Computed values

Formula  System  Method  Remark  Thermodynamically stable charge state for EF at the GaN valence band maximum [e]  Stable charge state at the CBM of GaN [e]
V_O + N near the SiO2/GaN(1-100) interface  0.7 Å into the amorphous SiO2 from interface 1  r2SCAN  one site in one model; shallow levels aren't counted; includes a wider rearrangement of the stack  0.00  -1
near-interface N vacancy in Al2SiO5/GaN(0001)  1.5 Å into the GaN from interface 1, the Ga face, (0001), of GaN against Al2SiO5, at a site bonded to 4 Ga  r2SCAN  one site in one model; shallow levels aren't counted; the defect moves or rebonds away from this site; includes a wider rearrangement of the stack  3  1